Calculated properties

non-crystalline SiO$_{2}$ with 4.1 surface OH groups per square nanometer, tricarbonyl(trimethylenemethane)ruthenium adsorbed on a full inhibitor layer of butylphosphonic acid (bound by BuPO3H2 + OH* → PC4H10O3* + H2O; 3.4 per nm²), less one molecule per cell,, 10 Pa gas pressure, 1.45 nm² cell | transition-state theory on HSE06-D3(BJ)//r²SCAN+rVV10 (remark: not checked against measurements; one patch of a glass that a learned potential made; the slab has a lower form; with estimated vibrations) | common logarithm of the fraction of sites occupied by the intact molecule at equilibrium at 250 °C, disregarding reactions: -7.6